When rhombohedral YSc2Zr (space group R-3m) (spin-orbit: if heavy) is calculated with isotropic Eliashberg theory in r²SCAN, the superconducting critical temperature Tc (isotropic Migdal–Eliashberg, r2SCAN, with any spin–orbit coupling correction) is 8.3 K.

We ran DFT-HSE06 on rhombohedral AgIrS2 (space group R-3m) and found that its electronic dielectric constant is 8.83, its lowest optical phonon frequency at Γ is 67 1/cm and its frequency of the highest optical mode at the Γ point (LO–TO splitting included) is 420 1/cm.

When ScNiC2 (space group P4/nmm) is calculated with DFT-r2SCAN, the line resistivity at 8 nm linewidth and 300 K (square cross-section, r2SCAN) is 46.6 μΩ·cm.

When Mg8CuAg7Sb8 (space group F-43m) is calculated with Boltzmann equation in r²SCAN+rVV10 (remark: without scattering by electrons; metallic, and in good metals electrons carry most of the heat; the lattice part leaves out scattering by electrons, so may be too high), the ratio of maximum to minimum directional lattice thermal conductivity at 300 K from the Boltzmann transport equation with the r2SCAN functional is 1.00, the minimum principal component of κph(300 K) from the BTE at the r²SCAN level is 2.53 W/(m·K) and the directionally averaged lattice thermal conductivity κL at 300 K from the r2SCAN phonon BTE is 2.53 W/(m·K).

When MgMn(CN2)2 (space group R-3m) is calculated with DFT-r2SCAN, the E_f is -0.53 eV/atom.

When hexagonal Be4TeO7 (space group P63mc) is calculated with DFT-HSE06, the calculated smallest direct gap is 4.65 eV.

When a (100) slab of cubic Ti3Cu (space group Pm-3n) is calculated with DFT-PBEsol, the γ_surf is 2.29 J/m².

We ran DFT-r2SCAN on BeSi2B2 (space group I-42d) and found that its density is 2.71 g/cm^3, its energy relative to the most stable decomposition products is 64 meV/atom and its E_coh per atom is 5.10 eV/atom.

When trigonal In2SiS (space group P3m1) is calculated with DFT-r2SCAN, the density is 4.37 g/cm^3, the energy relative to the most stable decomposition products is 162 meV/atom, the E_coh per atom is 3.30 eV/atom and the DOS at EF is 0.16 per eV per atom.

When triclinic YCrMoO6 (space group P1) is calculated with DFT-r2SCAN (remark: the magnetic order is undecided), the maximum magnetic moment on an individual atom is 2.27 Bohr magnetons, the volume magnetization μ0M is 0.30 T and the energy change from FM to the most stable non-FM ordering is 0.2 meV per magnetic atom.

We ran r²SCAN+rVV10 on cubic Rb2LiYCl6 (space group Fm-3m) and found that its total magnetic moment per atom is 0.00 μB per atom.

When tetragonal Sc3S4 (space group I4/mmm) is calculated with G0W0@r²SCAN, the G0W0 electron lifetime at 2 eV is 2.5 fs, the λ_IMFP of electrons at an energy of 2 eV (G0W0) is 0.6 nm, the λ_IMFP of electrons at an energy of 5 eV (G0W0) is 0.5 nm, the hot-hole lifetime at 2 eV (G0W0) is 17.3 fs and the G0W0 hole inelastic mean free path at 2 eV is 4.1 nm.

We ran DFT-r2SCAN on rhombohedral Na4LiAgAl2F12 (space group R3) and found that its density is 3.56 g/cm^3, its energy relative to the most stable decomposition products is 18 meV/atom and its E_coh per atom is 4.54 eV/atom.

We ran DFT-r2SCAN on tetragonal SrB5C (space group P4mm) and found that its optical transmission window width above the lowest-energy plasmon is 0.52 eV, its width of the energy window where the principal components of Re ε differ in sign is 0.00 eV, its C*ab is 64, its perceptual lightness L* is 60, its a* value is 55 and its CIELAB b* is 34.

We ran DFT-r2SCAN on trigonal SrY5P2S4 (space group P-3m1) and found that its optical transmission window width above the lowest-energy plasmon is 0.46 eV, its width of the energy window where the principal components of Re ε differ in sign is 0.00 eV, its C*ab is 31, its perceptual lightness L* is 35, its a* value is 18 and its CIELAB b* is -25.

When rhombohedral GaMoF6 (space group R-3) is calculated with r²SCAN+U+rVV10, the G-modulus is 34 GPa and the modulus of elasticity is 81 GPa.